{"formula": "cubic iridium (Ir)", "sg": "Fm-3m, cubic", "case": "Cl at a vacancy trap site", "xc": "PBEsol on rescaled r2SCAN geometries", "remark": "not checked against measurements; the small cell strains the interstitial, raising its energy", "common logarithm of the vacancy content per matrix atom that puts half of the Cl in Cl–vacancy complexes at 100 °C": -82.4, "common logarithm of the vacancy content per matrix atom that puts half of the Cl in Cl–vacancy complexes at 400 °C": -46.4, "common logarithm of the vacancy content per matrix atom that puts half of the Cl in Cl–vacancy complexes at 800 °C": -29.8}
{"formula": "low-density amorphous InGaZnO4 (5.53 g/cm³)", "case": "Ga atom (bonded to 4 O at 1.84 to 1.87 Å) (the lower in coupling of 2 such), defect-free, melt-quenched sample 4", "xc": "HSE06 on r2SCAN geometries", "remark": "such values missed their lab check; a learned potential made the glass", "⁷¹Ga QCC (C_Q) [MHz]": -12.1}
{"formula": "amorphous oxide of In and Ga in the atomic ratio 3:1", "case": "O atom (of a hydroxyl; neighbours In at 2.18 Å (which has 6 O), In at 2.21 Å (5 O), In at 2.24 Å (6 O); H at 0.988 Å; 0.99 Å from the defect) at interstitial H (charge +1; as a hydroxyl; nearest metals In at 2.5 Å, In at 2.6 Å, In at 2.8 Å, In at 2.9 Å and In at 2.9 Å), broadening of 1 eV, energy axis shifted so the ZnO peak matches experiment", "xc": "LAK with a full core hole on r2SCAN geometries", "remark": "such values missed their lab check; a learned potential made the glass", "O K-edge absorption onset at a cross section of 0.25 Mb [eV]": 533.61, "center of gravity of the O K-edge absorption from 528 to 548 eV [eV]": 539.42, "photon energy of the 1st of 2 absorption maxima at the oxygen K edge [eV]": 535.7, "O K-edge photoabsorption peak location (no. 2 of 2) [eV]": 539.6}
{"formula": "La in place of Hf at the 180° domain wall on (010) in polar orthorhombic (Pca21) Hf0.5Zr0.5O2", "case": "with the tetragonal pattern reversed and the polar layers in register, which is locally Pbca, cations ordered in planes that alternate along c, at +1% biaxial strain across the polar axis, charge -1, defect at (0, 0, 0) of the non-polar parent's cell, one defect per 53 Å² of wall, wall moving with oxygen crossing the cation plane", "xc": "PBEsol on r2SCAN+rVV10 geometries", "remark": "not checked against measurements", "domain-wall motion barrier without the defect, for the same wall area [eV]": 0.762}
{"formula": "hydroxylated (-111) surface of monoclinic HfO2, bearing 2.3 terminal and 2.3 bridging OH groups per square nanometre", "case": "reaction O-Hf(NEtMe)3* → O-HfH(NEtMe)2* + MeN=CHMe (β-hydride elimination; following O-H* + Hf(NEtMe)4 → O-Hf(NEtMe)3* + HNEtMe; the grafted Hf is bonded to two O of the surface), 1.31 nm² surface cell", "xc": "transition-state theory on r2SCAN+rVV10", "remark": "not checked against measurements; the products lie above the transition state", "log10 k (k in s⁻¹) at 100 °C": -12.5, "log10 k (k in s⁻¹) at 200 °C": -7.1, "log10 k (k in s⁻¹) at 300 °C": -3.5, "log10 k (k in s⁻¹) at 400 °C": -1.0}
{"formula": "α-cristobalite SiO2(101) surface with 4.9 single silanol groups per nm²", "case": "band of the antisymmetric Si-O stretch of O bonded to C and Si (mixed with the skeletal bend at Si bonded to C and three O; one mode per cell) at the reacting site after the step O-H* + SiPh(OMe)3 → O-SiPh(OMe)2* + MeOH, cell area 1.6 nm²", "xc": "rev-vdW-DF2", "remark": "the product may have lower forms", "mean length of the bonds involved in the stretch [Å]": 1.654}
{"formula": "180° ferroelectric domain wall lying in the (31-40) plane of wurtzite ZnO", "case": "array of kinks spaced 3.5 cells apart on an IDB*, wall moves as the kinks move, +2% equibiaxial strain in the (0001) plane", "xc": "r2SCAN+rVV10", "remark": "not checked against measurements; small changes of the gap are unreliable", "calculated energy band gap (of a single domain, on the supercell's k-mesh) [eV]": 1.23, "calculated energy band gap (with the walls, on the supercell's k-mesh) [eV]": 1.22, "valence band maximum referenced to the monodomain VBM [eV]": 0.02, "conduction band offset relative to a single domain [eV]": 0.02}
{"formula": "NH3 adsorbed on the (10-12) facet of TaSi2 with Si as the terminating layer", "xc": "detailed balance with unit sticking on rev-vdW-DF2", "remark": "this method missed its lab check on binding energies", "log₁₀ of the desorption rate coefficient in s⁻¹ at 200 °C": 7.6, "log₁₀ of the desorption rate coefficient in s⁻¹ at 300 °C": 9.0, "log₁₀ of the desorption rate coefficient in s⁻¹ at 400 °C": 10.0}
{"formula": "3C-silicon carbide", "case": "Ni interstitial", "xc": "r2SCAN with HSE06 band edges", "remark": "a lower state may be missing; less sure for a partly filled d or f shell", "(+1/0) charge transition level above the VBM [eV]": 0.68, "(+1/0) charge transition level below the CBM [eV]": 1.54}
{"formula": "HfZrO4", "sg": "Pc", "case": "Al on Hf's site next to a vacancy of O, polar orthorhombic phase, Hf and Zr in alternate (001) planes, charge -1, on the O site with 2 Hf at 2.13 to 2.25 Å and 2 Zr at 2.13 to 2.26 Å", "xc": "DFT (r2SCAN)", "remark": "such values missed their lab check, which had only other elements", "initial-state shift in Zr 3d core-electron binding energy (ΔCEBE) from its perfect-crystal value, for a single atom 2.7 Å from the defect center [eV]": -0.83, "initial-state shift in Zr 3d core-electron binding energy (ΔCEBE) from its perfect-crystal value, for a single atom 3.0 Å from the defect center [eV]": -0.63, "initial-state shift in Zr 3d core-electron binding energy (ΔCEBE) from its perfect-crystal value, for a single atom 4.4 Å from the defect center [eV]": -0.16}
{"formula": "amorphous oxide of In and Zn in the atomic ratio 1:2", "case": "O atom (neighbours Zn at 1.91 Å (which has 4 O), Zn at 1.95 Å (3 O), Zn at 1.97 Å (4 O), Zn at 2.11 Å (4 O); 2.5 Å from the defect) at an O vacancy holding two H (charge +1; as two H on metals; the missing O was bonded to 1 In and 3 Zn; nearest metals Zn at 1.7 Å, In at 1.9 Å, Zn at 2.2 Å, Zn at 2.7 Å and In at 3.2 Å)", "xc": "HSE06 on r2SCAN geometries", "remark": "a learned potential made the glass; this form is never the stable one in HSE06", "integrated s spin density within the atom's PAW sphere [electrons]": 0.003, "on-site p spin magnetisation within the PAW radius [electrons]": 0.078}
{"formula": "adsorbed H2Se on bare Co(0001)", "case": "molecular adsorption, coverage 1.19 nm⁻²", "xc": "r2SCAN+rVV10", "remark": "a lower site may have been missed; at best metastable, as a reacted form is lower in r2SCAN+rVV10", "length of the shortest adsorbate-to-surface Se-Co bond [Å]": 2.39, "largest change in Se-H bond length on adsorption [Å]": 0.027}